Simulation summary

## V9Ir [C2/m, No. 12]
MACE-MPA-0 (machine-learned potential) results
bulk modulus K: 208 GPa

## Be2HgZnS4 [Cm], neutral Zn-on-Be antisite (site 1 of 2), 32-atom cell
vdW-DF-cx results
calculated max. energy gap near EF: 1.688 eV
calculated gap between the highest occupied and lowest unoccupied levels: 1.688 eV

## Ti8Mn2Co3Rh3 [I4/mmm]
PBEsol results
volume: 13.3 Å³ per atom

## VMo2NbS8 [Cm, No. 8], neutral hydrogen interstitial, cell size N_atoms = 24
BEEF-vdW results
DOS near EF (about ±0.4 eV): 0.430 states/eV per atom

## InGaSe3 [Cc, No. 9], (010) surface plane, 6.0-Å-thick slab
r²SCAN results
ionization energy: 6.09 eV

## NiCu2Si [I-4m2, No. 119], neutral missing nickel atom, 32-atom host supercell, chemical potentials taken from the elemental phases
r²SCAN-L results
remark: doubtful: it includes the strain energy of another functional's geometry
E_form: 0.87 eV

## magnesium orthogermanate [Fd-3m, No. 227]
evGW0@r²SCAN results
calculated max. energy gap near EF: 6.426 eV
calculated gap between the highest occupied and lowest unoccupied levels: 6.426 eV
experiment: Mg2GeO4 (spinel, Fd-3m): optical gap 5.1 eV (film, spectroscopic ellipsometry)

## In3Ga3Se5Te [P3m1, No. 156]
r²SCAN results
calculated max. energy gap near EF: 0.751 eV
calculated gap between the highest occupied and lowest unoccupied levels: 0.751 eV

## Pt2NiCuAl6 [P3m1, No. 156], zinc-for-aluminum substitution (next to 3 Cu and 3 Pt), substitution level 1/24
r²SCAN results
DOS near EF (about ±0.4 eV): 0.194 states/eV per atom

## V7Pd [I4/mmm], neutral V vacancy (next to 2 Pd and 12 V), 32-atom cell, V-rich
r²SCAN+rVV10 results
E_form: 3.03 eV

## SrAl2Te4 [Cccm, No. 66]
AM05 results
calculated max. energy gap near EF: 1.579 eV
calculated gap between the highest occupied and lowest unoccupied levels: 1.579 eV

## Pt5NiGe3 [Amm2, No. 38], (010) surface plane, 11.5-Å-thick slab
r²SCAN results
DOS near EF (about ±0.2 eV): 0.350 states/eV per atom

## Nb2RhAl3 [P6_3/mmc, No. 194], neutral rhodium-on-aluminum antisite defect, cell size N_atoms = 36
HSE06 results
DOS near EF (about ±0.4 eV): 0.512 states/eV per atom

## Al2CS [I-42d, No. 122], (110) surface plane, 10.6-Å-thick slab
PBEsol results
electron affinity χ: 3.94 eV

## Cu10AlZn3Ga2 [Amm2]
r²SCAN results
calculated bandgap: 0.00 eV

## TaW3Mo4 [Immm], (010) surface, 4.5 Å film
HISS results
calculated bandgap: 0.00 eV

## ZrTi4Co [P4/mmm, No. 123], tungsten-for-zirconium substitution, substitution level 1/4
LDA results
DOS near EF (about ±0.4 eV): 1.196 states/eV per atom
cell spin magnetic moment: 0.005 μ_B
max. atomic spin moment ms: 0.002 μ_B

## Cs2CdNiF6 [Fm-3m, No. 225]
r²SCAN results
remark: not the ground state
Poisson's ratio (Hill): 0.293
longitudinal wave speed cL in a polycrystal: 4.625 km s⁻¹
polycrystalline transverse sound velocity: 2.502 km s⁻¹
ΘD (elastic): 329.3 K

## Fe2Pd3Ni [C2/m, No. 12], (100) surface plane, 11.8-Å-thick slab
BEEF-vdW results
calculated bandgap: 0.00 eV

## Rb2CaMgSb2 [P-4m2, No. 115], neutral missing calcium atom, cell size N_atoms = 24
mTASK results
cell spin magnetic moment: 2 μ_B
max. atomic spin moment ms: 0.194 μ_B

## USiS [P4/nmm, No. 129], vanadium-for-uranium substitution, substitution level 1/8
HISS results
cell spin magnetic moment: 15.06 μ_B
max. atomic spin moment ms: 1.897 μ_B

## indium antimonide-IV [Cmcm, No. 63], iridium-for-indium substitution (site 1 of 2), substitution level 1/12
r²SCAN results
DOS near EF (about ±0.4 eV): 0.392 states/eV per atom

## Hf4PdCu [P4/mmm, No. 123]
PET-MAD-S 1.6 (machine-learned potential) results
bulk modulus K: 116 GPa

## TaMo [C2/m, No. 12], (010) surface plane, 4.5-Å-thick slab
PBEsol results
calculated bandgap: 0.00 eV